First-principles data

Crystal & System & Functional & Result \\
\hline
gaseous MeOH & name: methanol & ωB97M-V without VV10//ωB97X-D3(BJ) & permanent dipole moment 1.68 D; mean static electronic polarizability volume α′ 3.15 Å3 \\
gaseous MoO(N(SiH3)2)F3 & - & ωB97X-D3(BJ) & total dipole moment 4.35 D \\
an isolated pair of neutral Ar and Cr atoms & lowest electronic state found, positive if the Cr end is positive & scalar-relativistic r²SCAN & dipole at 3 Å internuclear separation -1.07 D \\
gaseous Ru(C10H14)(C10H8) (C10H14 has SMILES CC1=CCC2C=CCC1C2, C10H8 has SMILES c1ccc2ccccc2c1) & from the crystal with space group P21/c, 4 formula units per primitive cell & rev-vdW-DF2 & permanent dipole moment 1.11 D; mean bond length ⟨d(Ru–C)⟩ 2.229 angstrom \\
gaseous Zn(mmp)2 & mmp: 1-methoxy-2-methyl-2-propoxo & PBE0-D3(BJ) & permanent dipole moment 2.54 D; energy of the highest-lying occupied molecular orbital -6.59 eV; theoretical frontier orbital energy gap 6.29 eV; zero-point vibrational energy 834.6 kJ mol⁻¹; absolute entropy at 298 K (standard state) 585 J/(mol K); harmonic frequency of the mode with the highest IR intensity 1160 1/cm \\
gaseous AuI2 & name: gold diiodide & ωB97M-V without VV10//ωB97X-D3(BJ) & permanent dipole moment 0.00 D \\
gaseous PMe2(OSiMe3) & name: dimethyl(trimethylsiloxy)phosphine & ωB97M-V without VV10//ωB97X-D3(BJ) & permanent dipole moment 0.27 D \\
gaseous SnHBr3 & - & PBE0-D3(BJ) & permanent dipole moment 1.54 D; energy of the highest-lying occupied molecular orbital -8.66 eV; theoretical frontier orbital energy gap 6.06 eV; zero-point vibrational energy 24.4 kJ mol⁻¹; absolute entropy at 298 K (standard state) 373 J/(mol K); harmonic frequency of the mode with the highest IR intensity 543 1/cm \\
gaseous Ti(NMe2)3(NSi2H6) & NSi2H6: disilylamido & PBE0-D3(BJ) & permanent dipole moment 2.73 D; energy of the highest-lying occupied molecular orbital -6.11 eV; theoretical frontier orbital energy gap 5.22 eV; zero-point vibrational energy 792.1 kJ mol⁻¹; absolute entropy at 298 K (standard state) 644 J/(mol K); harmonic frequency of the mode with the highest IR intensity 881 1/cm \\
gaseous [BH2Br]2 & - & PBE0-D3(BJ) & permanent dipole moment 1.42 D; energy of the highest-lying occupied molecular orbital -8.30 eV; theoretical frontier orbital energy gap 6.91 eV; zero-point vibrational energy 126.9 kJ mol⁻¹; absolute entropy at 298 K (standard state) 322 J/(mol K); harmonic frequency of the mode with the highest IR intensity 1640 1/cm \\
gaseous SbH3 & - & PBE0-D3(BJ) & permanent dipole moment 0.26 D; energy of the highest-lying occupied molecular orbital -7.52 eV; theoretical frontier orbital energy gap 7.17 eV; zero-point vibrational energy 50.2 kJ mol⁻¹; absolute entropy at 298 K (standard state) 233 J/(mol K); harmonic frequency of the mode with the highest IR intensity 1971 1/cm \\
isolated neutral Be–Ca diatomic system & lowest electronic state found, positive if the Ca end is positive & scalar-relativistic r²SCAN & dipole at 1.3 Å internuclear separation 4.99 D; dipole at 1.4 Å internuclear separation 4.58 D; dipole at 1.5 Å internuclear separation 4.27 D; dipole at 1.6 Å internuclear separation 4.20 D; dipole at 1.8 Å internuclear separation 4.69 D; dipole at 2 Å internuclear separation 5.37 D \\